formula  system  theory  remark  result
amorphous InGaZnO4 with 6.9 OH groups/nm²  Ru atom (bonded to 4 O, and to O of the surface) of intact adsorbed RuO4, adsorption density 0.86 nm⁻²  r²SCAN+rVV10  one small patch, and a learned potential made the glass; the surface is metastable, as it has a lower form  shortest Ru–O bond length 1.68 angstrom; distance from Ru to its farthest bonded O neighbor 1.71 angstrom; adsorbate–surface Ru–O bond length 2.38 angstrom; Δz above the uppermost heavy atom of the adsorbate-free surface 0.4 angstrom
SiGe (F-43m) with Bi on 0.926% of the Ge sites (2.2×10²⁰ cm⁻³)  ordered alloy, periodic array of neutral dopants, at the undoped r2SCAN lattice, no spin-orbit coupling  LAK on r²SCAN geometries  not checked against measurements  dopant-induced VB edge shift (host-core reference) -0.010 eV; valence-band-edge spectral weight after doping 100 %; bismuth character of the valence band edge 0.6 %; doping-induced conduction band edge shift (aligned at the host cores) -0.034 eV; spectral weight retained by the conduction band edge 96 %; Bi-projected weight of the conduction-band edge 2.7 %